Simulation summary

CH2C(CH)N* → CHC(CH)N* + H* on the Si-terminated CoSi2(111) surface | rev-vdW-DF2 | d(C–H) at the transition state for the bond being cleaved: 1.75 Å | ν_imag of the transition state (magnitude, slab frozen): 673 cm⁻¹ | net Bader charge of the adsorbate at the transition state: -2.57 e | ZPE difference between transition state and initial state: -0.18 eV
B1 MgO, Cr substituting for Mg, charge state +1, 3 unpaired electrons, free-carrier scattering neglected, defect concentration 1 × 10²⁰ cm⁻³, T = 300 K, RTA | PBEsol (partly with r²SCAN force constants) + T-matrix and Boltzmann transport (remark: the same calculation in r2SCAN missed its lab check on dopants that give free carriers; the defect's scattering is probably a little low; leaves out scattering by the defect's spin or reorientation) | phonon frequency at 50% cumulative lattice thermal conductivity: 6.1 THz | phonon mean free path (MFP) at which cumulative κ reaches 50% of the total: 34 nm
gas-phase reaction e + AlH2(PH3) → PH3⁺ + AlH2 + 2e | PBE0-D3(BJ)//ωB97X-D3(BJ) (remark: not checked against measurements) | thermochemical threshold at 0 K: 10.40 eV
amorphous silicon oxycarbide with 9% C and no H (modelled as Si42C10O64), one He atom, at one cell's bottleneck, in a ring of 12 Si, 1 C and 11 O atoms, centred 2.86 Å from the nearest atom of the undisturbed glass, closest contact He to O 2.87 Å, at the transition state | r²SCAN+rVV10 (remark: the glass is a bond-switching model; the top is approximate, as no saddle converged) | QTAIM charge of He: -0.01 e | largest atomic displacement u_max (glass atoms only): 0.01 Å | glass strain energy: 0.00 eV
AlMe2Cl adsorbed on bare Si0.5Ge0.5(100), with buckled dimers (p(2×2)), undissociated, 0.82 molecules/nm² | r²SCAN+rVV10 (remark: this method missed its lab check; one random arrangement of the alloy; counts from the monomer, though the vapour can be largely dimers; at best metastable, as a reacted form is lower in r2SCAN+rVV10) | adsorption energy (negative if bound): -1.83 eV
a-In-Ga-O (cation ratio In:Ga = 1:1), In atom (bonded to 5 O; 3.30 Å from the defect) at interstitial H (charge -1; as H on metal; nearest metals Ga at 1.6 Å, In at 1.8 Å, Ga at 3.3 Å, In at 3.3 Å and In at 3.5 Å) | HSE06 on r²SCAN geometries (remark: such values missed their lab check, which had only other elements; a learned potential made the glass; usually not the lowest form at this charge; includes a lasting rearrangement of the glass) | ¹¹⁵In C_Q: 366 MHz
4H-SiC (P63mc, #186), O substituting for C adjacent to a Si vacancy, 4H polytype, charge 0, spin 1, on the hexagonal site of C and the quasi-cubic site of Si, about Cs symmetry, nucleus: C with 3 Si at 1.82 to 1.83 Å, 3.3 Å from the atom with the most spin | r²SCAN on HSE06 geometries | net unpaired spin inside the atomic Voronoi polyhedron: 0.426 electrons
w-AlN, N vacancy, total magnetization (μB): 0 for q = +3, 1 for q = +2 | DFT-r2SCAN | total mass-weighted distortion ΔQ (+3/+2): 2.46 amu^½ Å | largest single-atom relaxation between charge states +3 and +2: 0.23 Å